{"formula": "α-cristobalite SiO₂(101) surface with 4.9 single silanol groups per nm²", "case": "band of the Si-O stretch of OH bonded to Si (mixed with the motion of the slab's own bonds; one mode per cell) at the reacting site after the step O-HfCl3* + N2H4 → O-HfCl2(NHNH2)* + HCl (earlier: HfCl4 binds at O-H and loses Cl as HCl), 1.6 nm² surface cell", "xc": "rev-vdW-DF2", "remark": "such values missed their lab check in r2SCAN+rVV10; the product may have lower forms", "harmonic wavenumber [cm-1]": 927}
{"formula": "hydroxylated m-HfO₂(1̄11) with 2.3 terminal and 2.3 bridging OH groups per nm²", "case": "band of the C-C stretch of CH bonded to two C (mixed with the bend of CH bonded to two C; skeletal bend at CH bonded to two C; the 3rd highest in wavenumber of 3 such; one mode per cell) at the reacting site after the step OH* + aniline → NHPh* + H2O, 1.3 nm² surface cell", "xc": "r²SCAN+rVV10", "remark": "such values missed their lab check in r2SCAN+rVV10; the product may have lower forms", "harmonic wavenumber [cm-1]": 1048}
{"formula": "Si₀.₅Ge₀.₅(100)-(2×1) at 1 ML H coverage (one H on each dimer atom)", "case": "band of the symmetric N-C stretch of CH3 bonded to N (mixed with the rock of CH3 bonded to N; 3 modes per cell) at the reacting site after the step Si-H* + Hf(NMe2)4 → Si-Hf(NMe2)3* + HNMe2, 1.2 nm² surface cell", "xc": "PBEsol", "remark": "one random arrangement of the alloy; the product may have lower forms", "harmonic wavenumber (intensity-weighted mean) [cm-1]": 952}
{"formula": "β-Si3N4(0001) with 6.0 NH2 and 6.0 NH per nm²", "case": "band of the antisymmetric N-H stretch of weakly hydrogen-bonded NH2 bonded to Si (the higher in wavenumber of 2 such; one mode per cell) at the reacting site after the step Mo(CO)6 → Mo(CO)5* + CO, 1.5 nm² cell", "xc": "r²SCAN+rVV10", "remark": "such values missed their lab check in r2SCAN+rVV10; the product may have lower forms", "harmonic wavenumber [cm-1]": 3637, "harmonic wavenumber with D in place of H [cm-1]": 2683}
{"formula": "gaseous CrI2", "case": "name: chromium diiodide", "xc": "ωB97X-D3(BJ)", "harmonic wavenumber (mode 1 of 3 in ascending order) [cm-1]": 27, "harmonic wavenumber (mode 2 of 3 in ascending order) [cm-1]": 189, "harmonic wavenumber (mode 3 of 3 in ascending order) [cm-1]": 352}
{"formula": "4H-carborundum", "sg": "P6₃mc, hexagonal", "case": "germanium–hydrogen defect pair (Ge(Si)–Hᵢ), 4H polytype, charge +1, Cs symmetry, local vibrational mode: the highest of 2, mainly a stretch of C-H", "xc": "PBEsol at r²SCAN's lattice", "harmonic wavenumber [cm-1]": 2599}
{"formula": "cubic diindium trioxide", "case": "carbon–molybdenum defect pair (C(O)–Mo(In)), charge +3, C1 symmetry, local vibrational mode: the 2nd highest of 2", "xc": "HSE06 at r²SCAN's lattice", "remark": "its lab check passed, but had no case like this", "harmonic wavenumber [cm-1]": 721}
{"formula": "rock-salt magnesium monoxide", "case": "boron–vacancy defect pair (B(Mg)–Va(O)), charge +3, Cs symmetry, local vibrational mode: the 3rd highest of 4, mostly of atoms other than the defect's B", "xc": "PBEsol at r²SCAN's lattice", "remark": "its lab check passed, but had no case like this", "harmonic wavenumber [cm-1]": 848}